DFT (r2SCAN) predicts that TiRuRhAl (No. 216) (at a temperature of 300 K) has a median free path ℓ of the phonons that carry heat of 48 nm, a median group speed of heat-conducting phonon modes of 3.3 km/s and a median lifetime of heat-carrying phonons of 15 ps.

DFT (r2SCAN) gives Sc3RhO6 (R-3) (at 300 K) a median free path ℓ of the phonons that carry heat of 73 nm, a median group speed of heat-conducting phonon modes of 3.9 km/s and a median lifetime of heat-carrying phonons of 17 ps.